Calculated properties

At the r²SCAN+rVV10 level, Eu3InO [Pm-3m] shows a formation enthalpy of -1.57 eV/atom. At the DFT-r2SCAN level, Pt2TbSi2 [I4/mmm, tetragonal] shows an imaginary part of the interband dielectric function at 0.5 eV of 43, an imaginary part of the interband dielectric function at 0.75 eV of 41, an imaginary part of the interband dielectric function at 1 eV of 30, an imaginary part of the interband dielectric function at 1.25 eV of 22, an imaginary part of the interband dielectric function at 1.5 eV of 19 and an imaginary part of the interband dielectric function at 2 eV of 11. According to r²SCAN+rVV10, Rb$_2$MnSiS$_4$ [#70] has a Si–S nearest-neighbor distance of 2.14 Å, a Mn–S nearest-neighbor distance of 2.40 Å and a Rb–S nearest-neighbor distance of 3.38 Å. According to DFT-r2SCAN, Y$_6$NiAl$_2$ [#189] has an Y 4d partial density of states at the Fermi level per eV per Y atom of 0.75, a Ni 3d partial density of states at the Fermi level per eV per Ni atom of 0.26 and an Al 3p partial density of states at the Fermi level per eV per Al atom of 0.44.